{"compound": "a Ga dangling bond (backed by three N) near the interface of SiO2 on the polar faces of GaN", "system": "0.7 Å into the GaN from interface 1, the Ga face, (0001), of GaN against SiO2, total charge 0, reaction: Ga-H → bare Ga + H on a nearby anion", "method": "HISS + transition-state theory with a kT/h prefactor", "remark": "one path at one site in one model; not checked against measurements", "common logarithm of the forward rate coefficient in s⁻¹, with zero-point correction, at 125 °C": -10.2, "common logarithm of the forward rate coefficient in s⁻¹, with zero-point correction, at 400 °C": -0.5}